Calculated properties

- orthorhombic Y<sub>3</sub>ThSbO<sub>5</sub> (Imm2, no. 44), (015) surface plane: DFT-r2SCAN surface energy γ 0.79 J/m2
- Ba3Mg2In3 (Cmcm), (010) surface: DFT-r2SCAN surface energy γ 0.43 J/m2
- orthorhombic NbNiSi (Pnma, no. 62), (210) surface plane, non-spin-polarized: DFT-r2SCAN surface energy γ 2.35 J/m2
- CsCl-type RuGa, (221) surface plane: DFT-r2SCAN surface energy γ 2.15 J/m2
- InSe (I4/m), (110) surface: r²SCAN+rVV10 surface energy γ 0.48 J/m2
- tetragonal SrFe<sub>2</sub>Si<sub>2</sub> (I4/mmm, no. 139), (103) surface plane, non-spin-polarized: DFT-PBEsol surface energy γ 1.59 J/m2
- rhombohedral KBiScOsO<sub>6</sub> (R3, no. 146), (01-12) surface plane: DFT-r2SCAN (remark: perhaps lowered by a distortion) surface energy γ 0.98 J/m2
- Hg2CdF6 (Cmce), (101) surface: DFT-r2SCAN surface energy γ 0.49 J/m2